Computed values

[r²SCAN+rVV10//rev-vdW-DF2] iodine loss from adsorbed SiCl3I (SiCl3I* → SiCl3* + I*) on the Si/Ti-terminated C54-TiSi2(131) slab with bulk axes a < b < c (remark: the same calculation in rev-vdW-DF2 missed its lab check; an adsorbate has partly split; it probably has a faster way to split): E_TS − E_IS, with the adsorbed reactant as initial state = 0.07 eV
[RPBE//r²SCAN+rVV10] fluorinated TiO2(anatase)(001), 4.7 nm⁻² terminal F, etch step HBr(g) → Br (on 1 Ti) + H (on 1 O), with the surface's Ti-F formed (HBr splitting its H-Br bond, starting over Ti and O), simulation cell with a 1.28 nm² cross-section parallel to the surface (remark: not checked against measurements; a higher saddle may lie on the way; the saddle covers only a later part of the step): intrinsic activation energy (relative to the adsorbed reactant) = 0.53 eV, apparent activation barrier relative to the separated reactants = 0.62 eV, overall barrier (largest rise from any state to a later one) = 0.62 eV
[r²SCAN molecular dynamics] clean (100) surface of MgO, one impact of a neutral 25 eV H atom, incident along the normal, on a line that passes 1.09 Å from O at the top and 1.11 Å from Mg at the top, slab at 0 K, at the moment of the greatest force on the projectile (remark: the slab is thin for this impact; one trajectory, not a mean): depth z of the projectile (z = 0 at the topmost host atom, z > 0 below) = 4.56 Å
[r2SCAN] heavily oxygen-doped AlN (P63mc, 2.78% of the nitrogen replaced, 1.3×10²¹ dopant atoms/cm³), periodic dopants in charge state q = 0, undoped lattice parameters from r2SCAN, w/o SOC (remark: the same calculation in HSE06 missed its lab check): computed energy gap change due to doping, between the band edges of host character = -0.218 eV
[r2SCAN] VN (space group #187), Ca diffusion via vacancies, substituting for V, as a complex with a vacant V site (remark: a structure wasn't relaxed in its final electronic state): net atomic charge of Ca from Bader analysis, lowest-energy state = 1.28 e, μ(Ca) in the lowest-energy state = 0.02 Bohr magnetons, defect relaxation volume in the ground state = 7.3 Å^3, shortest Ca–N interatomic distance in the most stable configuration = 2.14 Å, shortest Ca–V interatomic distance in the most stable configuration = 2.67 Å
[HSE06] rutile GeO2, Pt at the Ge position, charge +1, spin 1/2, about D2h symmetry: total germanium spin population = -0.01 electrons, total oxygen spin population = 0.58 electrons, total platinum spin population = 0.43 electrons
[DD-PBE0 on HSE06 geometries] wurtzite AlN (space group P63mc), Sc on Al's site next to interstitial H, charge 0, spin 1/2, about Cs symmetry, nucleus: Al with 4 N at 1.88 to 1.90 Å, 3.95 Å from the atom with the most spin, mean of 2 alike (remark: this charge is never the stable one; the isotropic part lacks core polarization): a_iso(²⁷Al) = 24.8 MHz, ²⁷Al anisotropic hyperfine constant b (A∥ = a + 2b) = 2.77 MHz
[r2SCAN] PdSi (space group #62), unsupported 1.23-nm-thick nanosheet with (001) faces, made, 16 atomic layers thick, terminated on each side by Si 0.73 Å above the next Pd plane before relaxation, current in the [010] direction at 300 K (remark: not checked against measurements): ballistic Landauer conductance per unit width at μ − E_F = -0.2 eV = 8.07 G₀/nm, ballistic Landauer conductance per unit width at μ − E_F = -0.1 eV = 8.29 G₀/nm, ballistic Landauer conductance per unit width at μ − E_F = +0.1 eV = 8.98 G₀/nm, ballistic Landauer conductance per unit width at μ − E_F = +0.2 eV = 7.90 G₀/nm
[PBEsol on rescaled r²SCAN geometries] Al3Ir (space group #194), unsupported 1.49-nm-thick nanosheet with (11-20) faces, made, number of atomic layers N = 7 (remark: this method missed its lab check on elements' work functions): work function = 4.57 eV
[TASK on r²SCAN geometries] GaAs (space group F-43m) doped with Hf to 1.4×10²¹ cm⁻³ (6.25% substitution of Ga), periodic dopants in charge state q = 0, undoped lattice parameters from r2SCAN, w/o SOC (remark: not checked against measurements): ratio of doped to pristine conduction band velocity where E_F would lie with one electron per dopant, corrected for the array's zone folding = 0.86, unfolded CB spectral weight at E_F assuming 1 e⁻ per dopant = 63 %, projection of the conduction band onto Hf atoms at the Fermi energy for one electron per dopant atom = 14 %, fraction of the conduction band on the replaced host atom prior to doping, at the filling level for one electron per dopant = 3.7 %
[r²SCAN ΔSCF on HSE06 geometries] SiO2 on strain-free, (001)-oriented Si0.75Ge0.25, O atom (bonded to 2 Si at 1.62 to 1.68 Å with an angle of 116°; 3.0 Å from the defect's centre; 0.4 Å into the amorphous SiO2 from the interface) at a Ge dangling bond (backed by two Si and one Ge) (charge 0; spin moment 1 μB; 1.4 Å into the Si0.75Ge0.25 from the interface) in a stack (remark: atoms' shifts narrowly missed their lab check; one small model of the interface; the alloy is an ordered stand-in; the mean of any spin-split line): O 1s BE shift vs. the same atom without the defect = -0.03 eV
[r²SCAN+rVV10] ZrO2 in the monoclinic P21/c phase with cation-site fractions of 3.12% La and 3.12% Sc and a compensating O-site vacancy fraction of 1.56%, stress-free, Zr30LaScO63 SQS supercell, one configuration: mass density ρ = 5.781 g/cc, effective polar phonon frequency = 340 cm⁻¹
[LC-ωPBE-D3(BJ)/SMD//B3LYP-D4] Ge-Si bond breaking by H2O, with assistance from H3PO4, in the water-solvated Ge(SiH3)2(OH)-SiH3 cluster model of SiGe, explicit solvation by 3 extra waters, 1 molar etchant, direct channel, not via an adduct (remark: this method missed its lab check; ωB97M-V's barriers for Ge and SiGe are far above those from measured etch rates): ΔG‡ at 25 °C (maximum rise in G from the reactants or any prior minimum) = 177.9 kJ mol⁻¹, log10 of the reaction rate per bond in 1/s from the Eyring equation at 25 °C with 1 M etchant = -18.4
[HSE06-D3(BJ)//r²SCAN+rVV10] OH-covered a-SiO2 with 4.1 OH sites per nm², reaction O-H* + O-SnMe3* → (O)2SnMe2* + CH4 (later ligand exchange; following O-H* + SnMe4 → O-SnMe3* + CH4; the grafted Sn is bonded to one O of the surface), calculated in a cell of 1.45 square nanometers (remark: not checked against measurements; one patch of a glass that a learned potential made): ΔE_rxn to the separated products at the best site found = -0.29 eV
[ωB97X-D3(BJ)] gaseous Sn(OH)(iPr-amd), name: (N,N'-diisopropylacetamidinato)(hydroxo)tin: Hirshfeld charge on Sn = 0.35 e, hydroxo ligand Hirshfeld charge q(OH) = -0.30 e, Hirshfeld charge summed over the N,N'-diisopropylacetamidinato ligand = -0.05 e
[HISS] N vacancy near the interface of SiO2 on Si3N4 (model 2), 2.2 Å into the amorphous Si3N4 from interface 2, site bonded to 3 Si, E_F at the VBM of amorphous Si3N4, vs. N2 molecules (remark: one site in one model; not converged with the cell's size; not checked against measurements): defect formation energy E_f for q = +3 = -3.34 eV, defect formation energy E_f for q = +2 = -0.39 eV
[detailed balance with unit sticking on r²SCAN+rVV10//rev-vdW-DF2] HN(CH3)2 surface species on a Ni2Al3(10-11) slab with aluminum termination (remark: the same calculation in rev-vdW-DF2 missed its lab check on binding energies): log10 k_des(200 °C) in s⁻¹ = 2.7, log10 k_des(300 °C) in s⁻¹ = 5.1, log10 k_des(400 °C) in s⁻¹ = 6.8
[r²SCAN+rVV10] otherwise H-covered Si(001)-2×1, band of the wag of BH2 bonded to Ge and Si (mixed with the bend of SiH bonded to B and two Si; one mode per cell) at the reacting site after the step BH3(g) → BH2* + H* (at the two atoms of one dimer (bare Si and bare Ge)), 2.4 nm² cell (remark: other bonds also changed, which the equation doesn't show; the product may have lower forms): relative contribution of the named vibration to the band = 72 %
[PBEsol on HSE06 geometries] m-HfO2, Sn-W pair (Sn_{Hf}–W_{Hf}), charge +1, spin 1/2, about C1 symmetry, nucleus: Sn with 6 O at 2.02 to 2.17 Å, part of the defect, 3.65 Å from the atom with the most spin (remark: the isotropic part lacks core polarization): isotropic component of the tin-119 hyperfine tensor = -238 MHz, A_dip(¹¹⁹Sn) (A∥ = A_iso + 2A_dip) = -3.13 MHz
[RPBE on r²SCAN geometries] Ti3SiC2 (space group #194), Hf at the Ti position, most favorable crystallographically distinct site (remark: not checked against measurements): defect formation energy of dissolved Hf, chemical potentials fixed by bulk Hf and bulk Ti = 0.23 eV
[LAK on r²SCAN geometries] amorphous multicomponent oxide with In, Ga and Zn cations in a mole ratio of 1:4:1, Ga atom (bonded to 5 O; 3.66 Å from the defect) at an O vacancy holding one H (charge -1; as H on metal; the missing O was bonded to 3 Ga and 1 Zn; nearest metals Ga at 1.5 Å, Ga at 1.8 Å, Zn at 2.2 Å, Ga at 2.4 Å and Zn at 3.4 Å) (remark: such values missed their lab check; a learned potential made the glass; it may ionize in a larger cell; metals trap two of the electrons, and in HSE06 such forms are almost never as stable as charge +1): gallium-71 quadrupolar coupling C_Q = 17.0 MHz
[HSE06] bixbyite Sc2O3, Ir at the Sc position, substitutional site 8a, coordination number 6 with O ligands, mean bond length at the site 2.12 Å: closest iridium–oxygen distance, charge state -4 = 2.02 Å, iridium displacement from the lattice site in the -4 charge state = 1.26 Å
[LAK on r²SCAN geometries] amorphous multicomponent oxide with In, Ga and Zn cations in a mole ratio of 1:1:4, O atom (of those within 4 Å) whose 1s level changes most at interstitial H (charge -1) (remark: such values missed their lab check; a learned potential made the glass; some sites include a lasting rearrangement of the glass; most sites probably have a lower form): mean absolute ¹⁷O NQCC (C_Q) for the 5 sites with a first coordination shell of 1 In and 3 Zn = 2.74 MHz
[HSE06 on r²SCAN geometries] amorphous indium zinc oxide with an atomic In:Zn ratio of 1:1, In atom (bonded to 6 O; 3.80 Å from the defect) at an O vacancy (charge 0; the missing O was bonded to 2 In and 2 Zn; nearest metals In at 1.7 Å, In at 2.0 Å, Zn at 2.1 Å, Zn at 2.5 Å and In at 3.6 Å) (remark: such values missed their lab check, which had only other elements; a learned potential made the glass): QCC C_Q for In-115 = -199 MHz
[DD-r²SCAN] monoclinic ZrO2 (space group P21/c), Pt on Zr's site, net spin 1 μB at charge +1 and 0 μB at charge 0 (remark: the host also self-traps holes; such values missed their lab check): vertical emission energy for radiative hole capture at charge state 0 = 0.31 eV, vertical excitation energy from the VBM to the defect level, initial charge state +1 = 2.29 eV
[rev-vdW-DF2] splitting of surface-bound MoF6 into adsorbed MoF5 and one fluorine adatom on the silicon-terminated (110) face of Mo3Si precovered with 14.8 hydrogen atoms per square nanometer, 1.35 nm² of surface per periodic cell (remark: this method missed its lab check on clean surfaces' barriers; any barrier to entering the layer is left out): apparent activation energy relative to the gas-phase reactant = -1.50 eV
[HSE06-D3//r²SCAN+rVV10] SiH(NMe2)3 adsorbed on a free monolayer of WS2, intact molecule, surface coverage 0.72 nm^-2 (remark: not checked against measurements): E_ad (negative values indicate attraction to the surface) = -0.92 eV
[r²SCAN+rVV10] SiH3(NiPr2) on the clean wurtzite ZnO(10-10) surface, coverage 0.75 per nm², reacted: split into SiC6H16N (on O and Zn) and H (on Zn), 1 Si-H bond opened (remark: not checked against measurements; other products may be lower): adsorption energy with surface reaction, referenced to the gas-phase molecule (exothermic negative) = -2.58 eV
[ωB97M-V/SMD//B3LYP-D4] Si–O bond scission in Si(CH3)F2-OSiH3, a molecular model of low-k organosilicate glass, via acidic hydrolysis with H3O⁺ in water, associative attack at 1 molar etchant, with 3 more water molecules included explicitly (remark: this method missed its lab check; probably too high, as the hydronium must stay beside the bond): Gibbs energy change ΔG for forming the prereaction complex from the separated reactants at 25 °C = 39.3 kJ mol⁻¹, ΔG(INT1, adduct) at 25 °C relative to separated reactants = 82.8 kJ mol⁻¹, free energy of the hydrogen-transfer transition state TS2 with respect to the isolated reactants at 25 °C = 97.3 kJ mol⁻¹, Gibbs energy ΔG of the 2nd intermediate (addition complex) relative to the infinitely separated reactants at 25 °C = 87.1 kJ mol⁻¹, Gibbs energy ΔG of the post-reactive complex relative to the reactants at infinite separation (25 °C) = 58.6 kJ mol⁻¹
[ωB97X-D3(BJ)] gaseous TaCl4F: μ = 0.07 D
[LAK on r²SCAN geometries] amorphous multicomponent oxide with In, Ga and Zn cations in a mole ratio of 1:2:1, Zn atom (bonded to 4 O; 3.20 Å from the defect) at an O vacancy holding one H (charge +1; as H on metal; the missing O was bonded to 2 Ga and 1 Zn; nearest metals Ga at 1.7 Å, Zn at 2.2 Å, Ga at 2.9 Å, Ga at 3.0 Å and Zn at 3.3 Å) (remark: such values missed their lab check; a learned potential made the glass; includes a lasting rearrangement of the glass): zinc-67 quadrupolar coupling C_Q = -29.2 MHz
[rev-vdW-DF2//r²SCAN+rVV10] NH2/H-terminated GaN(10-10) (one NH2 per surface Ga, one H per surface N), etch step *NH + HF(g) → F (held as an anion, near the surface but with no covalent bond to it) + *NH-H (HF splitting its H-F bond), computational cell spanning 0.99 nm² in the surface plane (remark: not checked against measurements): adsorption energy ΔE_ads of the unreacted species (more negative = more strongly bound) = -0.57 eV